Within r²SCAN, CaRh<sub>3</sub>CuZn [P-6m2] is found to have a largest atomic moment of 0.44 μB, a magnetisation of 0.16 T, a size of the spin polarisation at Fermi level of 44 % and a lead of parallel spins over the best other order of 9 meV per magnetic atom.
Within HSE06, HgAs<sub>4</sub> [P4<sub>1</sub>2<sub>1</sub>2] is found to have a theoretical band gap of 0.4 eV.
Lu2CrSbO7 [Imma] (temperature: 300) was studied in Boltzmann equation in r²SCAN+U (remark: without scattering by spins), where its mean lattice thermal conductivity in r2SCAN+U at 300 K equals 2.13 W/(m K), its lattice thermal conductivity in its worst direction at 300 K by the Boltzmann equation in r2SCAN+U equals 1.98 W/(m K) and its ratio of the best direction's lattice thermal conductivity to the worst's at 300 K by the Boltzmann equation in r2SCAN+U equals 1.19.
Within r²SCAN, YbGa<sub>2</sub>N<sub>2</sub>(11-22) [P6<sub>3</sub>/mmc] is found to have a surface energy of 1.3 J/m2.
Within HSE06, Cd2OTe [I-42d] is found to have a net magnetic moment of 0.0 μB/atom.
NiIrBe3 [I4mm] was studied in r²SCAN, where its phonon-limited resistivity at 300 K equals 12 μΩ cm.
MgBe<sub>2</sub>N<sub>2</sub> [P-3m1] (temperature: 300, grain: 20) was studied in HSE06, where its lattice thermal conductivity along c at 300 K by the Boltzmann equation in HSE06 equals 29.68 W/(m K).
As measured, B2O3 (amorphous) has a shear modulus of 6.4 GPa (solid-like (unrelaxed) modulus of the glass) and a Young's modulus of 17 GPa. B2O3 [Pbca] was studied in r²SCAN, where its shear modulus equals 186 GPa and its Young's modulus equals 441 GPa.
Hf3ZrB4 [Pmm2] (spin-orbit: if heavy) was studied in the Boltzmann equation for a metal (on r²SCAN's electron-phonon coupling, with PBEsol's spin-orbit correction), where its phonon-limited resistivity at 300 K in r2SCAN, with any correction for spin-orbit coupling equals 19.31 μΩ cm, its phonon-limited resistivity at 300 K along the best direction equals 11.06 μΩ cm, its ratio of the highest to the lowest resistivity by direction equals 3.27, its mean free path of electrons at 300 K in r2SCAN, with any correction for spin-orbit coupling equals 6.4 nm, its Drude lifetime of the electrons at 300 K in r2SCAN, with any correction for spin-orbit coupling equals 10.5 fs and its resistivity at 300 K of a square wire 8 nm wide in r2SCAN, with any correction for spin-orbit coupling equals 15.5 μΩ cm.
Within r²SCAN, ScIr2Al [Fm-3m] is found to have a density of 12.72 g/cm³, an energy above competing phases of -10 meV/atom, a cohesive energy of 6.56 eV/atom and a states at Fermi level of 0.06 per eV per atom.
Within r²SCAN, Ti<sub>6</sub>Si<sub>2</sub>C [P-62m] is found to have a density of 4.65 g/cm³, an energy above competing phases of 32 meV/atom, a cohesive energy of 5.70 eV/atom and a states at Fermi level of 0.36 per eV per atom.
Zr<sub>5</sub>O<sub>2</sub> [C2/c] was studied in r²SCAN, where its theoretical band gap equals 0.0 eV.